According to r2SCAN, Na2MgCd [P63/mmc] (+3% uniaxial strain along [1-100]) has a theoretical band gap of 0.0 eV. According to GLLB-SC, wurtzite CdS [P63mc] (-2.4% uniaxial strain along [11-20], other dimensions held) has a theoretical band gap of 2.4 eV. As measured, unstrained CdS (P63mc) has a band gap of 2.42 eV (bulk).